Compound & Symmetry & System & Method & Remark & Result \\
\hline
CuFeSr$_2$P$_2$ & #187 & - & DFT-HSE06 & not the ground state & volume 22 Å³ per atom \\
ordered In$_{0.8}$Al$_{0.2}$P$_{0.2}$Sb$_{0.8}$ & #160 & - & DFT-HSE06 & - & volume 32 Å³ per atom \\
Rh$_6$CrLa & #123 & - & MS0 & - & energy of formation -0.1 eV per atom \\
Ga$_4$AlNP$_4$ & #1 & -1.6% biaxial strain in the (001) plane & PET-OMAD-S (machine-learned potential) & - & volume 18 Å³ per atom \\
NiCo$_8$Rh$_2$ & #12 & - & DFT-r2SCAN & - & net moment 1.6 μB per atom \\
ordered Cd$_{0.375}$Zn$_{0.625}$S$_{0.75}$Te$_{0.25}$ & #156 & - & DFT-r2SCAN & - & volume 24 Å³ per atom \\
PtSnZrSe$_6$ & #156 & +1% biaxial strain in the (0001) plane & HSE06+D3 & - & lattice constant a 3.794 Å; lattice constant c 17.82 Å; density 6.569 g/cm³; mean distance to the nearest neighbour 2.633 Å; shortest distance from Se to its first shell of neighbours 2.516 Å; longest distance from Se to its first shell of neighbours 2.695 Å \\
AuUP$_2$ & #139 & - & PET-OMat-S (machine-learned potential) & - & energy of formation -0.6 eV per atom \\
Zn$_5$NiSc$_6$ & #71 & - & DFT-r2SCAN & - & energy of formation -0.4 eV per atom \\
WSc$_6$O$_{12}$ & #148 & +2% uniaxial strain along [1-100] & DFT-PBEsol & doubtful & mean electron mass 4.04 electron masses \\
GeSn$_6$C & #38 & - & MS0 & - & reflectance at 589 nm 41.87 %; refractive index at 589 nm 3.968; extinction coefficient at 589 nm 1.619; refractive index at 193 nm 0.761; extinction coefficient at 193 nm 2.164 \\
LuBiC3N6 & R3 & - & MACE-MPA-0 (machine-learned potential) & - & shear modulus (Hill average) 19.81 GPa; Young's modulus (Hill average) 54.85 GPa; elastic constant C11 85.22 GPa; elastic constant C12 61.48 GPa; elastic constant C13 69.01 GPa; elastic constant C33 196.7 GPa \\
CoTi$_3$Hf$_3$SeS & #174 & +1.6% biaxial strain in the (0001) plane & DFT-HSE06 & - & volume 17 Å³ per atom \\
Y6WS12 & R-3 & -0.8% biaxial strain in the (0001) plane & MACE-MPA-0 (machine-learned potential) & - & volume 23 Å³ per atom \\
AuSnSb & P4/nmm & - & revTPSS & doubtful: it includes the strain energy of another functional's geometry & energy relative to the F-43m order 6.141 meV/atom \\
Ta5Mo3 & P4/mmm & - & HISS & - & density of states within about 0.2 eV of the Fermi level 0.764 states/eV per atom \\
Ir3Pt2Al5 & P4/mmm & -1% biaxial strain in the (001) plane & MACE-MPA-0 (machine-learned potential) & - & volume 14 Å³ per atom \\
Al$_2$Ti$_5$C$_3$ MAX phase & - & - & vdW-DF-C09 & - & calculated band gap 0.0 eV \\
WVTa$_4$ & #47 & - & PET-OMat-S (machine-learned potential) & - & energy of formation 0.0 eV per atom \\
Fe3Pd5 & Cmmm & spins alternating (100) planes & LAK & - & density of states within about 0.4 eV of the Fermi level 0.620 states/eV per atom; largest spin moment on one atom 3.509 μB \\
thortveitite-type Sc$_2$Ge$_2$O$_7$ & - & at 9 GPa & r²SCAN50 & - & calculated band gap 10.1 eV \\
ordered Sr$_{0.5}$Ca$_{0.5}$WO$_4$ & #82 & - & DFT-HSE06 & doubtful & mean electron mass 2.83 electron masses \\
Ti$_5$Ru$_6$W & #65 & - & PET-OMat-S (machine-learned potential) & - & lowest optical phonon at the zone centre (negative if imaginary) 116.1 cm⁻¹ \\
Co$_{12}$Mo$_2$WAl & #187 & - & DFT-PBEsol & - & energy of formation -0.1 eV per atom \\
ordered Hf$_{0.5}$Ti$_{2.5}$GaO & #38 & - & DFT-r2SCAN & - & energy of formation -1.4 eV per atom \\
Ca6SO2F6 & P-31m & - & r²SCAN+D3(BJ) & doubtful & hole mass (harmonic mean over directions) 1.947 m_e \\
SnSeTe & I212121 & on the lattice of GeSeTe & DFT-HSE06 & - & calculated band gap 1.3 eV \\
Cu2Te & Cmcm & +1% biaxial strain in the (010) plane & r²SCAN+D3(BJ) & - & density of states within about 0.2 eV of the Fermi level 0.403 states/eV per atom; energy relative to the unstrained cell 0.633 meV/atom; mean in-plane stress, positive in tension 0.440 GPa \\
Ba$_2$GeO$_4$ & #139 & - & DFT-HSE06 & - & calculated band gap 4.1 eV \\
C$_5$H$_9$I$_4$Hg$_2$NO$_2$ & #1 & - & rVV10 & doubtful & mean electron mass 0.74 electron masses \\
VNbCaO$_6$ & #2 & P-1 order with 67% unlike pairs & DFT-r2SCAN & - & median energy of the optical transitions 6.726 eV; energy relative to the Cm order -6.244 meV/atom \\
Ca$_4$SbS$_2$Cl & #139 & - & PET-OMAD-S (machine-learned potential) & - & energy of formation -1.8 eV per atom \\